Calculated properties

Compound	Symmetry	Functional	Result
In₂Pd₃Mg	#164	DFT (r2SCAN)	plasma frequency 7.45 eV; rms Fermi velocity 10.5 ×10⁵ m/s; resistivity times mean free path 9.44 ×10⁻¹⁶ Ω m²; lowest plasma frequency 7.40 eV; highest plasma frequency 7.55 eV; resistivity times mean free path along best axis 9.39 ×10⁻¹⁶ Ω m²
GaSr₂Ge	#38	DFT (r2SCAN)	elastic constant (C44) 26.6 GPa; elastic constant (C55) 28.8 GPa; elastic constant (C66) 39.2 GPa